Computed values

We ran r2SCAN+rVV10 shifted to the HSE06 gap on Np3 Se8 Tl4 Y1 in R-3m and found that its theoretical onset above band gap is 0.12 eV, its onset of direct absorption at 10 per μm is 2.16 eV, its direct absorption at 589 nm is 5.1 per μm and its efficiency of an ideal solar cell 0.5 μm thick by direct absorption is 24.3 %. We ran r2SCAN+rVV10 shifted to the HSE06 gap on Na4 Po1 Se1 in P4/mmm and found that its theoretical onset above band gap is 0.10 eV, its onset of direct absorption at 10 per μm is 3.52 eV, its direct absorption at 589 nm is 0.00 per μm and its efficiency of an ideal solar cell 0.5 μm thick by direct absorption is 16.6 %. We ran r2SCAN shifted to the HSE06 gap on Br2 Cu1 Li4 N1 in Immm and found that its theoretical onset above band gap is 0.03 eV, its onset of direct absorption at 10 per μm is 3.41 eV, its direct absorption at 589 nm is 0.00 per μm and its efficiency of an ideal solar cell 0.5 μm thick by direct absorption is 13.2 %. We ran r2SCAN+U shifted to the HSE06 gap on Ra2FeNpO6 in I4/mmm and found that its theoretical onset above band gap is 0.65 eV, its onset of direct absorption at 10 per μm is 3.57 eV, its direct absorption at 589 nm is 0.00 per μm and its efficiency of an ideal solar cell 0.5 μm thick by direct absorption is 7.7 %. When P2 Pd1 Si3 in P1 is calculated with r2SCAN shifted to the HSE06 gap, the theoretical onset above band gap is 0.72 eV, the onset of direct absorption at 10 per μm is 1.44 eV, the direct absorption at 589 nm is 41 per μm and the efficiency of an ideal solar cell 0.5 μm thick by direct absorption is 4.5 %. We ran r2SCAN+rVV10 shifted to the HSE06 gap on Ca2 Ce1 Li1 Te4 in P2/m and found that its theoretical onset above band gap is 1.02 eV, its onset of direct absorption at 10 per μm is 3.17 eV, its direct absorption at 589 nm is 0.20 per μm and its efficiency of an ideal solar cell 0.5 μm thick by direct absorption is 9.1 %. We ran r2SCAN+rVV10 shifted to the HSE06 gap on Cr1 Cs1 P2 S2 Se5 in C2 and found that its theoretical onset above band gap is 0.09 eV, its onset of direct absorption at 10 per μm is 2.95 eV, its direct absorption at 589 nm is 0.00 per μm and its efficiency of an ideal solar cell 0.5 μm thick by direct absorption is 9.0 %. When Ga3 N5 Sr3 in P-1 is calculated with r2SCAN shifted to the HSE06 gap, the theoretical onset above band gap is 0.13 eV, the onset of direct absorption at 10 per μm is 3.78 eV, the direct absorption at 589 nm is 0.00 per μm and the efficiency of an ideal solar cell 0.5 μm thick by direct absorption is 9.2 %. We ran r2SCAN shifted to the HSE06 gap on La3 O3 Se1 in R-3 and found that its theoretical onset above band gap is 0.24 eV, its onset of direct absorption at 10 per μm is 1.07 eV, its direct absorption at 589 nm is 24 per μm and its efficiency of an ideal solar cell 0.5 μm thick by direct absorption is 19.8 %. We ran r2SCAN+rVV10 shifted to the HSE06 gap on Ce1 S4 Tl2 Y1 in P2/m and found that its theoretical onset above band gap is 0.34 eV, its onset of direct absorption at 10 per μm is 4.83 eV, its direct absorption at 589 nm is 0.00 per μm and its efficiency of an ideal solar cell 0.5 μm thick by direct absorption is 7.8 %. We ran r2SCAN shifted to the HSE06 gap + SOC on Ag1 Te2 Y1 in R-3m and found that its theoretical onset above band gap is 0.90 eV, its onset of direct absorption at 10 per μm is 2.69 eV, its direct absorption at 589 nm is 0.097 per μm and its efficiency of an ideal solar cell 0.5 μm thick by direct absorption is 9.6 %. When As1 Sb3 Se6 in P21/m is calculated with r2SCAN+rVV10 shifted to the HSE06 gap, the theoretical onset above band gap is 0.19 eV, the onset of direct absorption at 10 per μm is 1.37 eV, the direct absorption at 589 nm is 31 per μm and the efficiency of an ideal solar cell 0.5 μm thick by direct absorption is 8.6 %.